{"formula": "Nb6PtGa", "sg": "Pm-3, No. 200", "case": "lattice fixed to that of Mo6PtGa", "xc": "HISS+SOC", "calculated energy band gap [eV]": 0.00}
{"formula": "AsRhF6", "sg": "R-3, No. 148", "xc": "RPA@r2SCAN", "remark": "doubtful: it includes the strain energy of another functional's geometry", "heat of formation [eV per atom]": -1.72}
{"formula": "LaAu2Zn2", "sg": "I4/mmm", "xc": "WC", "density of states within about 0.2 eV of the Fermi energy [states/eV per atom]": 0.579}
{"formula": "W2OF8", "sg": "C2/m, No. 12", "case": "(001)-plane biaxial strain: +1.2%", "xc": "DFT (LDA)", "density of states within about 0.4 eV of the Fermi energy [states/eV per atom]": 0.491, "E_strained − E_unstrained [meV/atom]": 0.523, "mean in-plane normal stress in the tension-positive convention [GPa]": 0.463}
{"formula": "Ga3Al2BAs6", "sg": "P3m1, No. 156", "xc": "DFT (LDA)", "remark": "doubtful: the gap is so narrow that the bands may be crossed or inverted", "calculated minimum direct energy gap [eV]": 0.107}
{"formula": "HfNi4Ga", "sg": "Cmmm", "xc": "DFT (LDA)", "mean atomic volume [Å3/atom]": 12.3}
{"formula": "HfIr2Cu", "sg": "I4/mmm, No. 139", "xc": "DFT-HSE06", "calculated energy band gap [eV]": 0.00}
{"formula": "K2LiScI2Br4", "sg": "I4/m, No. 87", "case": "+1.5% biaxial strain in (110), no Poisson relaxation", "xc": "r2SCAN+rVV10", "E_strained − E_unstrained [meV/atom]": 2.148, "mean in-plane normal stress in the tension-positive convention [GPa]": 0.699}
{"formula": "BiNbO4", "sg": "C2, No. 5", "xc": "HSE06+BSE", "binding energy of the first direct exciton [eV]": 0.495, "EX (lowest bright state) [eV]": 4.046, "strong-absorption edge at α = 10 × 10⁴ cm⁻¹ [eV]": 3.869, "optical reflectance for 589 nm light [%]": 17.25, "optical constant n at 589 nm": 2.421}
{"formula": "BeAg2GeS4", "sg": "I-42m, No. 121", "xc": "DFT (LDA)", "wavenumber of the lowest-lying optical phonon at the Brillouin zone centre (negative if imaginary) [1/cm]": 56.20}
{"formula": "Cd6Te5Se", "sg": "P31m", "xc": "DFT-PBEsol", "longitudinal sound velocity vl (polycrystalline) [km s⁻¹]": 3.242, "transverse elastic wave velocity in the polycrystal [km s⁻¹]": 1.544, "elastic-constant Debye temperature TD [K]": 161.0}
{"formula": "AgCuF6", "sg": "R-3, No. 148", "case": "(11-20)-plane biaxial strain: -1.2%", "xc": "SevenNet-0 (machine-learned potential)", "remark": "without LO-TO splitting", "top zone-centre optical mode [1/cm]": 408}
{"formula": "SrCdSi", "sg": "P63/mmc, No. 194", "xc": "DFT-HSE06", "wavenumber of the lowest-lying optical phonon at the Brillouin zone centre (negative if imaginary) [1/cm]": 70.53}
{"formula": "Sr2HfO4", "sg": "Pbam, No. 55", "xc": "DFT-HSE06", "heat of formation [eV per atom]": -3.22}
{"formula": "SnGe3SSe3", "sg": "R3m, No. 160", "xc": "PET-OMat-S (machine-learned potential)", "heat of formation [eV per atom]": -0.26}
{"formula": "PtIr2", "sg": "P-3m1, No. 164", "xc": "RPA@r2SCAN", "remark": "doubtful: it includes the strain energy of another functional's geometry", "heat of formation [eV per atom]": 0.05}